Calculated properties

At the PBE level, O8Si3Ti (C2/m) (+2.25% equibiaxial strain in (010), other strain components zero) shows a direction-averaged hole mass m_h (harmonic mean) of 1.690 m_0, a strain energy E_s of 12.54 meV/atom and a direction-averaged in-plane stress σ_ip (positive for tension) of 9.713 GPa. At the r2SCAN level, PbBr2 (P42/mnm) shows a direction-averaged hole mass m_h (harmonic mean) of 0.953 m_0. At the LDA level, a 2D slab of CaCl2 shows a direction-averaged hole mass m_h (harmonic mean) of 2.989 m_0. At the PBEsol level, Rb2MoO4 (C2/m) (+2.25% uniaxial strain along [100], other dimensions held) shows a direction-averaged hole mass m_h (harmonic mean) of 3.827 m_0, a strain energy E_s of 1.016 meV/atom and a uniaxial stress σ (positive in tension) of 0.990 GPa. At the LDA level, F3OV (P21/c) (+0.75% (010) biaxial strain) shows a direction-averaged hole mass m_h (harmonic mean) of 6.293 m_0. At the r2SCAN+rVV10 level, ScPb2SbO6 (P4/mmm) (+3.6% biaxial strain in the (100) plane) shows a direction-averaged hole mass m_h (harmonic mean) of 0.599 m_0, a strain energy E_s of 30.37 meV/atom and a direction-averaged in-plane stress σ_ip (positive for tension) of 9.639 GPa. At the PBE+D4+SOC level, CdTe2Zn (P-4m2) shows a direction-averaged hole mass m_h (harmonic mean) of 0.121 m_0. At the MS2 level, cubic Cl3CsPb shows a direction-averaged hole mass m_h (harmonic mean) of 0.205 m_0, an isotropic shear modulus μ (Hill approximation) of 10.35 GPa, a polycrystalline Young's modulus (Hill) of 27.26 GPa, an elastic modulus C11 of 57.11 GPa and an elastic modulus C12 of 8.64 GPa. As measured, it has a shear modulus of 5.67 GPa (cubic perovskite, 323 K, Hill average of single-crystal constants, pulse ultrasonic elastic constants).